DFT results

ordered Sn0.125Ge0.25Si0.625 (P3m1, #156) by GFN1-xTB (tight binding) → density of states within about 0.4 eV of the Fermi energy 0.152 states/eV per atom
rubidium silver telluride RbAg3Te2 (C2/m, #12), (110) surface, film thickness 8.7 Å by rev-vdW-DF2 → calculated smallest valence-to-conduction band gap at the same k-point 0.807 eV
As2S5 (C2/c, #15) by PET-MAD-S 1.6+D3(BJ) (machine-learned potential) → E_f -0.16 eV/atom; vs expt.: As2S5 (amorphous): formation enthalpy -146 kJ/mol (298.15 K)
YHfPt4Ga2 intermetallic (P-6m2, #187), (11-20) surface, film thickness 10.7 Å by r²SCAN+SOC (remark: doubtful: it includes the strain energy of another functional's geometry) → surface energy 1.65 J/m2
A-Gd2O3(0001) surface, film thickness 11.7 Å by MACE-MPA-0 (machine-learned potential) → surface energy 0.79 J/m2
Ba5Pd2Bi intermetallic (Fmmm, #69), neutral bismuth-on-palladium antisite defect, supercell size: 32 atoms by BLYP → density of states within about 0.4 eV of the Fermi energy 0.724 states/eV per atom
potassium silver vanadium chloride K2AgVCl6 (P-3m1, #164), (10-10) surface, film thickness 5.9 Å by PBEsol+SOC → density of states within about 0.2 eV of the Fermi energy 0.747 states/eV per atom, maximum local spin moment 1.879 μB, highest atom-resolved orbital moment m_L in absolute value 0.106 μB
c-Si by GW (G0W0@r²SCAN) → calculated widest gap in the density of states around E_F 1.137 eV, calculated energy gap between occupied and unoccupied states 1.137 eV; vs expt.: band gap 1.1 eV (diamond structure, 0 K)
lanthanum vanadium nitride LaVN2 (P3121, #152), (10-10) surface, film thickness 11.2 Å by GGA-PBEsol → net magnetization 0.17 μB/atom
CaMn4Ge6 (I-42m), (001) surface, 8.7 Å film by GGA-PBEsol → surface energy 1.51 J/m2
indium gallium sulfide InGaS3 (P61, #169), cadmium substitutional on indium, sublattice concentration 1/6 by PBEsol+D3(BJ) (remark: doubtful: it includes the strain energy of another functional's geometry) → ΔE_sub 1.46 eV
ordered Zr0.5Ti0.5C(11-20) surface (R-3m, #166), film thickness 8.0 Å by LDA → calculated band gap 0.00 eV
Tl2MnBr6 (Fm-3m) by LDA (remark: doubtful) → hole effective mass (harmonic mean over directions) 0.907 m0
ordered Ta0.5Nb0.5N (P-3m1, #164), neutral tantalum vacancy, vs. pure elements, 36 atoms/cell by MS-PBEl (remark: doubtful: it includes the strain energy of another functional's geometry) → ΔE_f 2.50 eV
Cd5ZnS4Te2 (Pmm2, #25) by PET-OMat-S (machine-learned potential) → Debye temperature Θ_D from the average sound velocity 206.3 K
TaZn8 intermetallic (I4/mmm, #139), (100) surface, film thickness 4.1 Å by WC → E_vac − E_F 3.79 eV